First-principles data

Compound & Space group & System & Method & Calculated electronic band gap [eV] \\
\hline
cubic CsNbO$_3$ & - & - & DFT-r2SCAN & 1.7 \\
Nb$_3$ZrCN$_3$ & Pm & +1.2% isotropic strain within the (001) plane & DFT-r2SCAN & 0.0 \\
RuCo$_2$NiSi$_8$ & P2/m & -0.5% isotropic strain within the (001) plane & DFT-PBEsol & 0.0 \\
La$_2$ScAl$_3$O$_9$ & Cmmm & - & DFT-PBE & 2.2 \\